Compound; System; Functional; Ge-Ge Wiberg bond order (bond to the leaving group); Intrinsic atomic orbital charge on the central Ge [e]; Intrinsic atomic orbital charge on the leaving Ge [e]
second transition state in the aqueous oxidation of the Ge-Ge bond of Ge(GeH3)2(OH)-GeH3 (a cluster model of germanium) by H2O2 with HF; "3 further explicit waters, etchant at 1 mol/L, its parts already together, multistep oxidation; at this point: Ge-O forms, Ge-Ge breaks, O-O breaks and H transfer"; ωB97M-V/SMD//B3LYP-D4; 0.72; 0.52; 0.34